Simulation summary

HSE06 at r2SCAN's lattice run on diamond cubic Si (Fd-3m), bismuth-carbon pair (Bi_{Si}–C_{Si}), charge -1, Cs but nearly C3v symmetry, local vibrational mode: the 2nd highest of 2 finished: harmonic wavenumber for a supercell of 64 lattice sites with single-k-point sampling = 718 cm^-1
rev-vdW-DF2 run on α-cristobalite SiO2(101) with 4.9 single silanols per nm², band of the symmetric Ru-C stretch of CH bonded to two C and Ru (one mode per cell) at the reacting site after the step O-H* + RuCp2 → O-Ru(C5H5)* + CpH, 1.6 nm² cell (remark: such values missed their lab check in r2SCAN+rVV10; the product may have lower forms; less sure, as it couples to atoms that were held) finished: harmonic normal-mode frequency = 421 cm^-1